First-principles data

Q: What does ωB97M-V//r2SCAN+rVV10 give for NH<sub>3</sub> on hydroxyl-covered α-Al<sub>2</sub>O<sub>3</sub> (1-102) with μ1-OH and bridging OH densities of 4.1 and 4.1 nm⁻², respectively (coverage 0.82 per nm², intact) (remark: not checked against measurements)?
A: The E<sub>ad</sub> (negative values indicate attraction to the surface) is -1.98 eV.

Task: estimate the rev-vdW-DF2 result for Si5H12 adsorbed on bare Cu(111) (coverage 1.14 per nm², intact) (remark: the same calculation in r2SCAN+rVV10 missed its lab check; partly dissociated, with a bond stretched by over 18%; at best metastable, as a reacted form is lower in r2SCAN+rVV10).
Answer: E<sub>ad</sub> (negative values indicate attraction to the surface) -1.97 eV

Q: What does optB88-vdW give for W(CO)<sub>6</sub> adsorbate on a clean TiSi<sub>2</sub>(001) substrate (C54 phase) (coverage 0.64 per nm², intact) (remark: not checked against measurements; the thin slab distorts; the surface is metastable, as it has a lower form; at best metastable, as a reacted form is lower in r2SCAN+rVV10)?
A: The E<sub>ad</sub> (negative values indicate attraction to the surface) is -2.83 eV.

Task: estimate the RPBE//rev-vdW-DF2 result for CH<sub>3</sub>C(CH<sub>2</sub>)NH<sub>2</sub>(ads) on NiAl(110) with Al/Ni termination (remark: the same calculation in rev-vdW-DF2 missed its lab check).
Answer: adsorption energy, with more negative values meaning stronger binding -0.14 eV and ΔE<sub>f</sub> (vs. CH<sub>4</sub>(g), NH<sub>3</sub>(g), H<sub>2</sub>(g)) 3.50 eV

Task: estimate the rev-vdW-DF2 result for Pt(MeCp)Me3 adsorbed on bare W(110) (coverage 0.88 per nm², intact) (remark: the same calculation in r2SCAN+rVV10 missed its lab check; partly dissociated, with a bond stretched by over 18%; at best metastable, as a reacted form is lower in r2SCAN+rVV10).
Answer: E<sub>ad</sub> (negative values indicate attraction to the surface) -2.30 eV

Task: estimate the rev-vdW-DF2 result for HCN adsorbed on the Si-terminated (10-11) surface of hexagonal MoSi<sub>2</sub> (remark: this method missed its lab check).
Answer: adsorption energy, with more negative values meaning stronger binding -2.09 eV and ΔE<sub>f</sub> (vs. CH<sub>4</sub>(g), NH<sub>3</sub>(g), H<sub>2</sub>(g)) 1.12 eV

Q: What does r2SCAN+rVV10 give for Ni(acac)2 adsorbed on α-cristobalite SiO2(101) with 4.9 single silanols per nm² (coverage 0.61 per nm², intact) (remark: this method missed its lab check)?
A: The E<sub>ad</sub> (negative values indicate attraction to the surface) is -1.46 eV.

Q: What does RPA+rSE@PBEsol//r2SCAN+rVV10 give for HfCl4 adsorbed on hydroxylated monoclinic ZrO2(-111), with 4.5 bridging OH per nm² (coverage 0.75 per nm², intact) (remark: not checked against measurements; a bond of the surface opens)?
A: The E<sub>ad</sub> (negative values indicate attraction to the surface) is -3.32 eV.